Simulation summary

PtNiSi2 (space group Pmc21), (010) surface, 5.9 Å film | DFT-PBE | vacuum work function: 4.74 eV
Al4P2S3, thin film exposing the (11-20) face, about 8 Å thick (on the ordered crystal's own axes), with Te for the outermost S | DFT-PBE | vacuum work function: 5.37 eV
Ca2F3Cl (11-20) (space group R3m, #160), 3.9 Å film | DFT-PBE | surface energy σ: 0.39 J m⁻²
Sn2S3Se (space group P3m1), Bi substituting for S (site 2 of 6), 5.56% Bi | PBE+D3(BJ) | net spin magnetisation per cell: 1.096 μB | maximum atom-resolved spin moment: 0.171 μB
Nb6AsP5 (010) (space group Imm2, #44), 10.0 Å film | DFT-PBE | electronic density of states near the Fermi level (within about 0.2 eV): 0.563 states/eV per atom
LaKC4 (space group C2, #5), V_La^0, 24-atom cell | DFT-PBEsol | mean outward NN displacement Δr around the defect: 0.024 angstrom | largest displacement of a host atom: 1.268 angstrom
SnPtS2Se2 (space group P2/m), sheet, 2 layers | vdW-DF | theoretical lowest direct band-gap energy E_dir: 1.344 eV
Janus SnSSe (space group P3m1), sheet, 2 layers | PBE+D3(BJ) (remark: doubtful) | EA: 5.54 eV
Ga2NP (11-20) (space group P3m1, #156), 3.5 Å film | PW91 | theoretical energy band gap: 2.32 eV
Ga5CoY (space group P4/mmm, #123), Ni_Co, 1 in 4 | PET-OMat-S (machine-learned potential) | ΔE_sub: -0.05 eV
Mo2WTa (space group Fm-3m, #225) | PET-OMAD-S (machine-learned potential) | V/N: 15.9 Å³ per atom
delafossite GaAgO2 (10-10) (space group R-3m, #166), 5.2 Å film | DFT-PBEsol (remark: doubtful) | vacuum work function: 5.38 eV
Mo2WS3Se3 (space group Cm, #8), V_S^0 (site 1 of 3), 27-atom cell, from the pure elements | PBE+D3(BJ) | defect formation enthalpy ΔH_f: 3.47 eV
NiAl2 (space group P-3m1), (11-20) surface, 7.0 Å film | MEAM (force field) | surface energy σ: 1.24 J m⁻²
TaTiGe2 (space group Amm2, #38) | DFT (LDA) | E_f: -0.37 eV atom⁻¹
Sc4SeTe4S, free-standing 2D crystal | DFT-PBE | mean distance to the closest neighbouring atom: 2.717 angstrom | distance between the outermost atomic planes: 7.036 angstrom | lattice parameter a: 3.827 angstrom | unit cell dimension b: 14.50 angstrom | average nearest-neighbor distance around Te (CN = 3): 2.922 angstrom | average nearest-neighbor distance around S (CN = 3): 2.520 angstrom
ordered Ge1.5Sn1.5N4 (space group Pm, #6) | PET-OMat-S (machine-learned potential) | E_f: 0.13 eV atom⁻¹
MnO (space group R-3m), F substituting for O, under +4.5% of biaxial strain in the (0001) plane, 1 in 16 | DFT-PBE | lattice parameter a: 3.327 angstrom | lattice constant c: 7.165 angstrom | average bond length at the dopant site (6 nearest neighbors): 2.381 angstrom | relative change in volume per atom: 0.811 %
Ba4As3 (space group I-43d, #220), V_Ba^0, 28-atom cell | DFT-PBEsol | mean outward NN displacement Δr around the defect: 0.001 angstrom | largest displacement of a host atom: 0.520 angstrom
ordered Si0.5Ge0.5O2 (space group C222_1, #20) | DFT-PBEsol | V/N: 14.5 Å³ per atom
PdTiGe (10-10) (space group P-62m, #189), 7.6 Å film | DFT-r2SCAN | vacuum work function: 4.34 eV
ZrSSe, free-standing 2D crystal | DFT-HSE06 | theoretical energy band gap: 1.38 eV
monoclinic Ga2O3 (100), 11.9 Å film | optB88-vdW | valence band maximum below the vacuum level: 7.28 eV
Ta3Ti3C4Si2 (space group P3m1, #156), Si_i^0, 48-atom cell | DFT-PBE | electronic density of states near the Fermi level (within about 0.4 eV): 0.395 states/eV per atom
alpha-LiSiNO (100), 13.1 Å film | DFT-r2SCAN | surface energy σ: 1.76 J m⁻²
HgMgTe2 (space group R3m), (11-20) surface, 6.9 Å film | DFT-r2SCAN | surface energy σ: 0.28 J m⁻²
ordered Mg0.5Cd0.5Se (space group I-42d, #122), Sb_Se, 1 in 16 | DFT-PBEsol | lattice parameter a: 6.001 angstrom | lattice constant c: 12.24 angstrom | average bond length at the dopant site (4 nearest neighbors): 2.770 angstrom | relative change in volume per atom: 1.386 %
ordered ZnTe0.75Se0.25 (space group P-43m, #215) | PET-OMAD-S+D3(BJ) (machine-learned potential) | V/N: 25.6 Å³ per atom
SrLa2S2Se2 (space group Cc), P substituting for S (site 1 of 2), 25% P | PBE+D3(BJ) (remark: doubtful) | theoretical largest eigenvalue gap in the neighborhood of the Fermi level: 1.033 eV
V2CO (space group R-3m) | DFT (LDA) | lattice parameter a: 2.901 angstrom | lattice constant c: 14.43 angstrom | ρ: 6.152 g/cc | mean distance to the closest neighbouring atom: 2.016 angstrom | shortest interatomic distance: 1.964 angstrom
CrB-type CaSi (space group Cmcm, #63) | DFT-PBEsol | electronic density of states near the Fermi level (within about 0.2 eV): 0.466 states/eV per atom | average band velocity magnitude at E_F: 3.745 10⁵ m/s
Ag2GeS3 (100) (space group Cmc2_1, #36), 11.7 Å film | DFT-PBEsol | mean distance to the closest neighbouring atom: 2.291 angstrom | height difference between the highest and lowest nuclei in the film: 9.644 angstrom | shortest interatomic distance: 2.176 angstrom